Ti adatom on freestanding pristine 1H-WSe2 monolayer, biaxially stretched by 6%, relaxed adsorption geometry / r2SCAN+rVV10 (remark: the spin state depends on the k-mesh) / site-projected moment of Ti (Hirshfeld scheme) 2.01 Bohr magnetons / total magnetization 2 Bohr magnetons